First-principles data

1. Co2Ni2AsP [Imma]: HSE06 (remark: doubtful: the average over energy may be far from the value at the Fermi level itself, and can even change the other way) density of states within about 0.4 eV of the Fermi level 0.200 states/eV per atom
2. ordered Zr0.25Ti0.75Se2 [No. 166]: rVV10 density of states within about 0.4 eV of the Fermi level 0.311 states/eV per atom, shear modulus (Hill average) 13.67 GPa, Young's modulus (Hill average) 36.22 GPa, elastic constant C11 99.16 GPa, elastic constant C12 24.67 GPa, elastic constant C13 13.72 GPa
3. Al2In2Sc3Zr [No. 107]: TPSS density of states within about 0.4 eV of the Fermi level 0.829 states/eV per atom
4. TiMoSi [Ima2]: PBEsol density of states within about 0.4 eV of the Fermi level 0.772 states/eV per atom, shear modulus (Hill average) 112.1 GPa, Young's modulus (Hill average) 283.7 GPa, highest zone-centre vibration of the computed cell 472.1 cm⁻¹, energy of mixing from Ti2Si and Mo2Si in the I4/mcm structure -58.10 meV/atom, Poisson's ratio (Hill average) 0.265
5. WC-type MoN [P-6m2]: LDA density of states within about 0.4 eV of the Fermi level 0.521 states/eV per atom
6. V4Si3GeS4 [I-42m]: LDA density of states within about 0.4 eV of the Fermi level 0.671 states/eV per atom
7. In6Cd3Hf2La [No. 12], in the LaHf2Zn3In6 lattice: HSE06 density of states within about 0.4 eV of the Fermi level 0.274 states/eV per atom
8. In5GaN6 [P2/m]: LDA density of states within about 0.4 eV of the Fermi level 0.180 states/eV per atom
9. RhPd2Ni3Ca6 [No. 71]: PBEsol density of states within about 0.4 eV of the Fermi level 0.517 states/eV per atom, highest zone-centre vibration of the computed cell 236.9 cm⁻¹, energy of mixing from Ca2NiPd and Ca2NiRh in the Fm-3m structure 3.203 meV/atom
10. Al4Ir5RuMo2 [No. 139], +1.6% axial strain along [100] at fixed cross-section: r2SCAN+SOC density of states within about 0.4 eV of the Fermi level 0.296 states/eV per atom
11. Pd5Ta [No. 10]: r²SCAN density of states within about 0.4 eV of the Fermi level 0.479 states/eV per atom
12. ZrWTa2Se8 [No. 156]: rSCAN density of states within about 0.4 eV of the Fermi level 0.398 states/eV per atom
13. WRu3O8 [No. 71]: SG4 density of states within about 0.4 eV of the Fermi level 0.500 states/eV per atom
14. MoCr3Nb2 [No. 166]: HSE06 density of states within about 0.4 eV of the Fermi level 0.674 states/eV per atom, shear modulus (Hill average) 49.56 GPa, Young's modulus (Hill average) 139.6 GPa, highest zone-centre vibration of the computed cell 397.6 cm⁻¹, energy of mixing from NbCr2 and NbMo2 in the Fd-3m structure 24.06 meV/atom, Poisson's ratio (Hill average) 0.408
15. TiSc [No. 187], periodic 3/3 multilayer: r²SCAN density of states within about 0.4 eV of the Fermi level 1.055 states/eV per atom, spin polarisation near the Fermi level -4.96 %, largest spin moment on one atom 0.563 μB
16. NiHfSi [No. 62]: LDA density of states within about 0.4 eV of the Fermi level 0.405 states/eV per atom